At the r²SCAN0 level, Na3VB6O13 (P212121) shows a formation enthalpy of -2.60 eV atom⁻¹.